{"formula": "aqueous species Pb(H₂O)₆²⁺", "case": "distorted pentagonal pyramidal, singlet", "xc": "B3LYP-D4/C-PCM with no outer waters", "shortest Pb–OH2 bond length [angstrom]": 2.496, "longest Pb–OH2 bond length [angstrom]": 2.748}